Sr2Pd4Zn5 (space group Fmmm), neutral Zn vacancy (site 3 of 3), 33-atom cell, from the pure elements
functional: r²SCAN
formation energy: 1.26 eV

La3Y2Sn3 (space group P63/mcm), neutral native Y interstitial, 32-atom cell, from the pure elements
functional: r²SCAN
formation energy: 1.60 eV

WRu2Zn (space group Fm-3m), neutral Zn vacancy, 32-atom cell, from the pure elements
functional: HSE06
remark: doubtful: it includes the strain energy of another functional's geometry
formation energy: 2.69 eV

GaAlTeSe (space group P3m1), neutral Te-on-Se antisite (site 1 of 4), 48-atom cell, from the pure elements
functional: r2SCAN+D3(BJ)
formation energy: 0.40 eV

H3OBr, neutral H vacancy in a sheet, 35-atom cell, from the pure elements
functional: r²SCAN
formation energy: 2.20 eV

Cd3Hg2ZnTe6 (space group P1), neutral Zn antisite on the Cd site (site 2 of 3), 36-atom cell, from the pure elements
functional: PBEsol
formation energy: 0.00 eV

Li2HgSiSe4 (space group I-42m), neutral Li vacancy, 32-atom cell, from the pure elements
functional: SevenNet-l3i5 (machine-learned potential)
formation energy: 2.28 eV

In4TeS3 (space group Pm), neutral S vacancy (site 2 of 3), 32-atom cell, from the pure elements
functional: r2SCAN+SOC
formation energy: 2.64 eV

BaLaTi2O6 (space group P4/mmm), neutral O vacancy (site 2 of 3), 30-atom cell, from the pure elements
functional: r2SCAN+D3(BJ)
formation energy: 6.04 eV

GaAlS3 (space group R32), neutral Ga vacancy, 40-atom cell, from the pure elements
functional: HSE06
remark: doubtful: it includes the strain energy of another functional's geometry
formation energy: 6.06 eV

Pb3Zr2TiO9 (space group P3m1), neutral O vacancy (next to 1 Ti and 1 Zr), 30-atom cell, from the pure elements
functional: r²SCAN
formation energy: 5.15 eV

Sr2MgCu3As4 (space group P-4m2), neutral As vacancy (site 1 of 3), 40-atom cell, from the pure elements
functional: optB88-vdW
remark: doubtful: it includes the strain energy of another functional's geometry
formation energy: 0.58 eV

Ba2Mg3Al (space group R-3m), neutral native Mg interstitial, 24-atom cell, from the pure elements
functional: PBEsol
formation energy: 1.07 eV

Zr6BiSb (space group Pm-3), neutral native Bi interstitial, 32-atom cell, from the pure elements
functional: r2SCAN+SOC
remark: doubtful: it includes the strain energy of another functional's geometry
formation energy: 2.80 eV

NbMoNi2Al4 (space group P-4m2), neutral Ni antisite on the Al site (next to 4 Al, 4 Nb and 4 Ni), 32-atom cell, from the pure elements
functional: r2SCAN+rVV10
formation energy: 0.35 eV

V3Sn (space group P4/mmm), neutral vanadium vacancy (site 1 of 2), 32-atom cell, V-rich
functional: HSE06
remark: doubtful: it includes the strain energy of another functional's geometry
formation energy: 2.52 eV